Compound, Space group, System, Theory, Remark, Result
a-Si₃N₄ surface bearing 4.3 NH₂ groups and 4.3 NH groups per nm², -, "Hf(NO3)4 adsorbed on a full inhibitor layer of acetic acid (bound by AcOH + NH2* → C2H3O2* + NH3; 4.3 per nm²), less one molecule per cell,, lateral cell area: 1.16 nm²", r²SCAN+rVV10, one patch of a glass that a learned potential made; the slab has a lower form, shortest distance from the molecule's O to the surface's Si 2.08 Å; shortest distance from the molecule's Hf to an inhibitor's O 2.21 Å; shortest distance from the molecule's Hf to the surface's N 2.28 Å; h(Hf) of the precursor above the uppermost heavy atom of the unperturbed layer -0.6 Å; q_Bader of the adsorbed molecule -0.27 e
gas-phase ion-pair formation e⁻ + GeCl3(OMe) → GeCl3⁻ + OCH3⁺ (rearranged) + e⁻, -, -, B2GP-PLYP-D3(BJ)//ωB97X-D3(BJ), not checked against measurements, thermodynamic energy threshold E_thr at 0 K 7.07 eV
aqueous reaction in which the HO₂⁻ anion oxidizes the silicon–tin bond of the SiGeSn model cluster Si(OH)₃-SnH₃, -, "explicit solvation by 3 extra waters, 1 molar etchant, oxidation in more than one elementary step", ωB97M-V/C-PCM//B3LYP-D4, this method missed its lab check, "ΔG‡(25 °C, largest rise from reactants or any earlier minimum) 36.5 kJ/mol; base-10 logarithm of the per-bond Eyring rate in s⁻¹ at 25 °C and an etchant concentration of 1 mol L⁻¹ 6.4"
Cl-terminated Si(100)-(2×1) (one Cl per dimer atom), -, "Hf atom (in C4H12HfO4; bonded to 4 O, and to 2 Cl of the surface) of reacted Hf(OMe)4 (turned into C4H12Cl2HfO4 (with Cl2 from the slab, on Si)), 0.85 nm⁻² coverage", r²SCAN ΔSCF on r²SCAN+rVV10 geometries, not checked against measurements; other products may be lower; less sure for a transition metal in a compound, core-level Hf 4f7/2 binding-energy shift (relative to Hf bonded to 4 O in gaseous Hf(OMe)4) 0.33 eV; initial-state part of the Hf 4f7/2 shift (relative to Hf bonded to 4 O in gaseous Hf(OMe)4) 1.88 eV; final-state (screening) part of the Hf 4f7/2 shift (relative to Hf bonded to 4 O in gaseous Hf(OMe)4) -1.55 eV
H/diamond(111) (one H on each outermost C), -, "band of the C-H stretch of CH bonded to three C (3 modes per cell) at the reacting site after the step C-H* + SiMe3(NMe2) → C-SiMe3* + HNMe2, lateral cell size 0.9 nm²", r²SCAN+rVV10, the product may have lower forms, average length of the bonds undergoing the stretching vibration 1.089 Å; axial component of the bond's Cartesian interatomic force constant 29.8 eV/Å²
gaseous Mn(CO)2, -, name: dicarbonylmanganese, B2GP-PLYP-D3(BJ)//ωB97X-D3(BJ), this method's mean absolute error is over its lab check's limit; spin-contaminated, adiabatic ionization potential 6.50 eV
the gas-phase reaction cyclo[C(CO)CHCHCHCH] → cyclo[CCHCHCHCH] + CO, -, -, r²SCAN-D4//PBE0-D3(BJ), not checked against measurements, enthalpy change for the reaction at 298 K 336.3 kJ/mol
gaseous B(NHMe)3, -, name: tris(methylamino)borane, binary-encounter-Bethe (BEB) theory on Hartree-Fock orbitals with an ωB97M-V threshold, not checked against measurements, Maxwell-averaged electron ionisation rate coefficient ⟨σv⟩ at Te = 2 eV 7.1e-16 m³/s; Maxwell-averaged electron ionisation rate coefficient ⟨σv⟩ at Te = 3 eV 4.4e-15 m³/s; Maxwell-averaged electron ionisation rate coefficient ⟨σv⟩ at Te = 5 eV 2.5e-14 m³/s; Maxwell-averaged electron ionisation rate coefficient ⟨σv⟩ at Te = 10 eV 1.2e-13 m³/s
formation of ScCl₂ and SiH₃Cl from ScCl₃ and SiH₃ via gas-phase abstraction, -, -, ωB97M-V//ωB97X-D3(BJ), this method missed its lab check on activation energies; the saddle lies below the separated products, "Δ‡H at 298 K (doublet PES, referenced to separated reactants) -26.4 kJ/mol"
clean Ir(111), -, "surface Ir atom (bonded to 9 Ir, and to C of the adsorbate; 0.1 Å above the adsorbate-free surface's top heavy atom; one of 2 alike) beside the adsorbed product of the step CoCp(CO)2 → Co(C5H5)(CO)* + CO*, 0.98 nm⁻² coverage", PBEsol ΔSCF on r²SCAN+rVV10 geometries, "its lab check passed, but had no case like this; the product may have lower forms", "EB(Ir 4f7/2) (EF = 0, calibrated to one experimental line) 60.43 eV; ΔBE(Ir 4f7/2) vs. the substrate peak -0.37 eV"
the gas-phase dissociative ionization e⁻ + Zr(CF3)Cl3 → ZrCl3⁺ + CF3 + 2 e⁻, -, -, PBE0-D3(BJ)//ωB97X-D3(BJ), not checked against measurements, thermodynamic energy threshold E_thr at 0 K 10.47 eV
a-C:H with 36 at.% H (modeled as C₉₆H₅₄), -, "reaction C=C + H2O → C(OH)-CH of one molecule with one C=C bond, at one 1.34 Å bond picked as typical, with the attacked C bonded to 1 H and 2 C, and the double bond's other C to 1 H and 2 C at angles of 119° and 121° to the bond, with the molecule beside it, before it reacts", r²SCAN+rVV10, the glass is a bond-switching model, QTAIM charge of the attacked C center 0.05 e; Bader charge of the double bond's other C -0.17 e; net Bader charge on the reacting molecule's O -1.27 e; QTAIM charge of the transferred H atom 0.61 e
isolated system of one neutral helium atom and one neutral thallium atom, -, "lowest state found, impact parameter b = 0, vs. Ecm", scalar-relativistic LDA, "not checked against measurements; lacks spin-orbit coupling, which matters here", apsis of the collision at 1 eV 1.815 Å; apsis of the collision at 3 eV 1.541 Å; apsis of the collision at 10 eV 1.234 Å; apsis of the collision at 30 eV 0.968 Å; apsis of the collision at 100 eV 0.697 Å
the gas-phase reaction BiH2Cl → BiH2 + Cl, -, -, CCSD(T)//PBE0-D3(BJ), not checked against measurements, bond-breaking enthalpy at 298 K 288.4 kJ/mol
hexagonal tantalum nitride, P6̄m2, "WC prototype, isotropic in-plane tensile strain in (101̄0), out-of-plane dimension relaxed", DFT (PBEsol), -, mean in-plane true stress σ∥ (biaxial ε = 12%) 56.5 GPa; mean in-plane true stress σ∥ (biaxial ε = 14%) 58.8 GPa; mean in-plane true stress σ∥ (biaxial ε = 16%) 59.1 GPa; mean in-plane true stress σ∥ (biaxial ε = 18%) 57.1 GPa
gaseous SiH2I, -, name: iodosilyl radical, ωB97M-V//ωB97X-D3(BJ), -, energy of the relaxed cation relative to the cation at the neutral geometry -0.84 eV; energy of the optimised anion relative to the vertically formed anion -0.76 eV
GaN (space group P63mc) doped with 1.2×10²¹ cm⁻³ Se (2.78% of the N sublattice), -, "without spin-orbit coupling, periodic arrangement of neutral dopant atoms, undoped bulk r2SCAN cell dimensions", HSE06 on r²SCAN geometries, not checked against measurements, Fermi energy measured from the bottom of the conduction band in the dopant-free host with as many added electrons and a uniform neutralizing background 1.370 eV
isolated system of one neutral helium atom and one neutral lead atom, -, "lowest-energy state found, with respect to the isolated atoms", scalar-relativistic ωB97M-V, not checked against measurements, V(r = 0.35 Å) 764.3 eV; V(r = 0.4 Å) 542.2 eV; V(r = 0.45 Å) 393.1 eV; V(r = 0.5 Å) 291.2 eV
Hf(NH₂)(ads) → Hf(ads) + NH₂(ads) on HfN(100) with mixed Hf/N termination, -, -, optB88-vdW//rev-vdW-DF2, this method puts whole depositions too far uphill; the program warned about an electronic state, reaction energy for separately adsorbed reactants and products 0.96 eV
4H-SiC (P63mc) at a substitutional N doping level of 3.8×10²⁰/cm³ (0.781% of C lattice sites), -, "dopants: neutral and periodic, site: hexagonal, neighbors: 4 Si, lattice: undoped r2SCAN, site symmetry: 3m, SOC: off", LAK on r²SCAN geometries, "not checked against measurements; another form is close in energy, and other methods may prefer it", electron Fermi energy referenced to the conduction band edge 0.182 eV
4H-silicon carbide, P6₃mc, "Ti in an interstitial position, total magnetic moment 1 μB for q = +3 and 2 μB for q = +2", HSE06 + one-dimensional multiphonon theory, "the carrier changes its orbital on the way; from an extrapolated curve; the repulsion is overstated; such values missed their lab check badly, and real capture can be far faster", "hole capture cross-section σp at 300 K via direct multiphonon emission, defect charge q = +2 before capture 1.2e-20 cm²; hole capture cross-section σp at 150 K via direct multiphonon emission, defect charge q = +2 before capture 3.8e-22 cm²; hole capture cross-section σp at 450 K via direct multiphonon emission, defect charge q = +2 before capture 6.8e-20 cm²; direct multiphonon hole capture coefficient at 300 K for the defect in charge state +2 1.1e-13 cm³/s; local Arrhenius activation energy of the cross-section for capturing a hole at charge +2, near 300 K 0.12 eV"
SnO₂ (P42/mnm) heavily doped with S to 1.1×10²¹ cm⁻³ (2.08% substitution of O), -, "periodic array of neutral dopants, at the undoped r2SCAN lattice, site symmetry m, no spin-orbit coupling", HSE06 on r²SCAN geometries, not checked against measurements, calculated bandgap of the undoped material 2.828 eV
gaseous PtO2, -, name: platinum dioxide, ωB97X-D3(BJ), -, center-to-ligand Pt-O separation 1.684 Å; O–Pt–O interatomic angle 180 °
tetragonal (P42/nmc) ZrO2 with N on 6.25% of the anion sites and compensating vacancies on 3.12% of the O sites, -, "stress-free, Zr32O58N4 cell", DFT (r2SCAN), not checked against measurements, direction-averaged optical permittivity 5.30